We ran harmonic transition-state theory on RPBE//rev-vdW-DF2 on dissociation of adsorbed cyclo[C(CH2CH3)(O)CCHCHCH] into cyclo[C(CH2CH3)(O)CCCHCH]* and H* on Ru(10-15) and found that its log10 of the rate constant of the forward reaction in s⁻¹ at 200 °C is 9.8, its log10 of the rate constant of the forward reaction in s⁻¹ at 300 °C is 10.4, its log10 of the rate constant of the forward reaction in s⁻¹ at 400 °C is 10.9 and its log10 kb (s⁻¹ per site, unit coverages) at 300 °C is 6.8.